First-principles data

trigonal V$_2$KBr$_6$ [P$\bar{3}$1m, trigonal], FM state by DFT-r2SCAN -> electronic density of states near the Fermi level (within about 0.4 eV) 0.605 states/eV per atom, spin polarisation near the Fermi level 100 %, largest on-site spin moment 2.345 μB
VMoAlGe3 [Cm] by DFT-HSE06 -> electronic density of states near the Fermi level (within about 0.4 eV) 0.346 states/eV per atom
orthorhombic Cu$_2$AuGeTe$_4$ [Aem2, orthorhombic] by DFT-r2SCAN -> electronic density of states near the Fermi level (within about 0.4 eV) 0.399 states/eV per atom, energy relative to the I$\bar{4}$2m ordering 5.124 meV/atom
orthorhombic Bi$_2$Zr$_3$Sb [Cmcm, orthorhombic] by DFT-PBEsol -> electronic density of states near the Fermi level (within about 0.4 eV) 0.612 states/eV per atom, polycrystalline shear modulus in the Voigt-Reuss-Hill approximation 60.28 GPa, Young's modulus (Voigt–Reuss–Hill average) 150.2 GPa, Hill-averaged Poisson ratio 0.246, longitudinal sound velocity v$_l$ (polycrystalline) 4.361 km s⁻¹, transverse wave speed c$_T$ in a polycrystalline solid 2.531 km s⁻¹
tetragonal Pt$_9$MnTa$_2$ [P4/mmm, tetragonal], with the lattice vectors of Zr$_2$MnPt$_9$ by DFT-r2SCAN -> electronic density of states near the Fermi level (within about 0.4 eV) 0.334 states/eV per atom, spin polarisation near the Fermi level -0.59 %, polycrystalline shear modulus in the Voigt-Reuss-Hill approximation 103.8 GPa, Young's modulus (Voigt–Reuss–Hill average) 269.8 GPa, C11 344.2 GPa, C12 167.2 GPa
trigonal Al$_3$Ga$_3$N$_4$P$_2$ [P3m1, trigonal] by revTPSS -> electronic density of states near the Fermi level (within about 0.4 eV) 0.062 states/eV per atom
tetragonal In$_{11}$Ti$_5$ [P4mm, tetragonal] by OFR2 -> electronic density of states near the Fermi level (within about 0.4 eV) 0.531 states/eV per atom
orthorhombic Mo$_3$TaS$_8$ [Imm2, orthorhombic] by rev-vdW-DF2 -> electronic density of states near the Fermi level (within about 0.4 eV) 0.281 states/eV per atom
triclinic Nb$_{12}$Li$_7$S$_{24}$ [P$\bar{1}$, triclinic] by DFT (LDA) -> electronic density of states near the Fermi level (within about 0.4 eV) 0.386 states/eV per atom
Ta4CrW3N4 [I4mm], +3% biaxial strain in the (001) plane by DFT-HSE06 -> electronic density of states near the Fermi level (within about 0.4 eV) 0.260 states/eV per atom, E$_{strained}$ − E$_{unstrained}$ 45.49 meV/atom, average in-plane stress (σ$_{xx}$ + σ$_{yy}$)/2 (tensile > 0) 19.39 GPa
paramontroseite VO$_2$, (010) in-plane biaxial strain of -2.4% by optB88-vdW -> electronic density of states near the Fermi level (within about 0.4 eV) 0.527 states/eV per atom, spin polarisation near the Fermi level 85.27 %, largest on-site spin moment 1.018 μB
rhombohedral CdMg$_2$Ge$_4$O$_7$ [R3m, rhombohedral] by SOGGA -> electronic density of states near the Fermi level (within about 0.4 eV) 0.232 states/eV per atom
orthorhombic In$_8$As$_3$Sb$_5$ [C222, orthorhombic], uniaxial [100] strain of -1.6% by DFT-PBEsol -> electronic density of states near the Fermi level (within about 0.4 eV) 0.427 states/eV per atom, uniaxial stress σ (positive in tension) -0.950 GPa
tetragonal Al$_8$Ga$_4$PtPdLa$_2$ [I4/mmm, tetragonal] by AM05 -> electronic density of states near the Fermi level (within about 0.4 eV) 0.225 states/eV per atom
E-phase NiTiSi, sheared by +1.2% between the [010] and [001] axes by DFT-r2SCAN -> electronic density of states near the Fermi level (within about 0.4 eV) 0.478 states/eV per atom, E$_{strained}$ − E$_{unstrained}$ 0.734 meV/atom, shear stress 1.500 GPa
TaMo6Cr [Cm] by DFT-PBEsol -> electronic density of states near the Fermi level (within about 0.4 eV) 0.598 states/eV per atom, maximum zone-centre vibrational frequency of the computational cell 269.4 cm⁻¹, energy relative to the Cmmm ordering -4.963 meV/atom